HSE06 run on Co₄ZrMg in F-43m, No. 216 finished: atomic volume = 14.3 Å3/atom
r2SCAN+SOC run on Zr₂P₂O in C2/m, No. 12, -1% (100) biaxial strain finished: mean density of states in a window of roughly ±0.2 eV centred on E_F = 0.148 states/eV per atom, total energy per atom referenced to zero strain = 2.687 meV atom⁻¹, mean in-plane normal stress in the tension-positive convention = -2.314 GPa
vdW-DF3-opt1 run on Sr₂GeO₄ in P2₁/m, No. 11 finished: atomic volume = 15.4 Å3/atom
r²SCAN run on ordered Al₁.₅Ga₀.₅SiO₅ in Pnn2, No. 34 finished: average bond length from Ga to its 5 closest atoms = 1.962 Å
RPA@r2SCAN run on AgLiF₂ in R-3m, No. 166 finished: E_form = -2.03 eV/atom
HSE06 run on ZnCuRu₂ in P4mm, No. 99 finished: mean density of states in a window of roughly ±0.2 eV centred on E_F = 0.370 states/eV per atom, mean magnitude of the group velocity on the Fermi surface = 5.830 10⁵ m/s, G_VRH = 107.8 GPa, E_VRH = 272.7 GPa, C11 = 369.8 GPa, C12 = 99.91 GPa
MACE-MPA-0 (machine-learned potential) run on TiNb2GaC3 in R3m (remark: doubtful: the cell is unstable against strain in DFT) finished: C11 = 271.1 GPa, C12 = 190.8 GPa, C13 = 145.6 GPa, C33 = 212.0 GPa, C44 = 10.30 GPa
PET-OMAD-S (machine-learned potential) run on CuAuRb₂Se₂ in C2/m, No. 12 finished: E_form = -0.67 eV/atom
r²SCAN run on Ga₄MgAs₄Se in R3m, No. 160 finished: directionally averaged hole effective mass (harmonic mean) = 0.155 m_0
HISS run on Al₂CuMo in P4/mmm, No. 123 finished: atomic volume = 13.9 Å3/atom
PET-OMAD-S (machine-learned potential) run on Sc₃SiTe₂ in Immm, No. 71 finished: atomic volume = 22.9 Å3/atom
vdW-DF-cx run on Ta2NbMoC3 in R3m finished: atomic volume = 12.0 Å3/atom
r²SCAN run on AlRuTi₂ in Immm, No. 71 finished: calculated energy band gap = 0.00 eV
r2SCAN+SOC run on In₂YNaCl₆ in R3, No. 146 (remark: doubtful) finished: directionally averaged hole effective mass (harmonic mean) = 2.085 m_0
optB88-vdW run on ZnHg₂PbS₄ in I-42m, No. 121 finished: calculated minimum vertical band gap = 1.408 eV
r2SCAN+D3(BJ)-ATM+SOC run on ZrHf₂S₆ in Cm, No. 8, uniaxially strained by +1% along [100] finished: total energy per atom referenced to zero strain = 0.705 meV atom⁻¹, axial stress under uniaxial loading (tensile positive) = 1.021 GPa
r²SCAN run on Fe₉Ge in C2/m, No. 12 finished: shortest bond length from Fe to its first coordination sphere = 2.447 Å, longest Fe bond length in the first coordination shell = 2.973 Å
r²SCAN run on MnSr₂O₃ in Immm, No. 71, in the Sr₂CuO₃ lattice finished: mean nearest-neighbor separation = 2.131 Å, average distance from the Mn site to its 4 nearest neighbors = 1.955 Å
r2SCAN+SOC run on ordered Mg₀.₅Zn₀.₅Sc in P4mm, No. 99 finished: mean density of states in a window of roughly ±0.2 eV centred on E_F = 0.983 states/eV per atom, mean magnitude of the group velocity on the Fermi surface = 3.121 10⁵ m/s
rVV10 run on TiHf₂Se₃Te₃ in P3m1, No. 156, uniaxially strained by +1.5% along [11-20] (remark: without LO-TO splitting) finished: highest Γ-point phonon frequency = 242 cm-1
SOGGA run on InAlGa₄N₄SbP in Cm, No. 8 finished: mean density of states in a window of roughly ±0.4 eV centred on E_F = 0.183 states/eV per atom
PBEsol run on 2H-Au, uniaxially strained by +0.5% along [11-20] (remark: without LO-TO splitting) finished: highest Γ-point phonon frequency = 145 cm-1
PBEsol on HSE06 bands+SOC run on zinc-blende BeTe, +2.4% (110) biaxial strain finished: electron mobility averaged over all directions at 300 K = 289.5 cm²/Vs, mean electron mobility in the plane of strain at 300 K = 313.1 cm²/Vs, out-of-plane electron mobility at 300 K under in-plane strain = 242.2 cm²/Vs, hole mobility at 300 K averaged over x, y and z = 570.7 cm²/Vs, mean mobility of holes parallel to the strained plane at 300 K = 378.5 cm²/Vs, μ_h (300 K, perpendicular to the strained plane) = 955.1 cm²/Vs [observed: unstrained BeTe (zincblende, F-43m): hole mobility 20 cm²/(V s) (298 K)]
HSE06 run on BaAu2As2 in P21/m finished: E_form = -0.59 eV/atom